Computed values

Pd segregated at the Σ5 (210)[001] symmetric tilt grain boundary in fcc Rh, most stable site, one solute atom per 0.81 nm²
functional: r²SCAN
solute-to-nearest-Rh distance for the Pd solute: 2.79 Å
Bader charge on the Pd solute atom: -0.10 e
Voronoi volume of the Pd solute: 16.5 Å³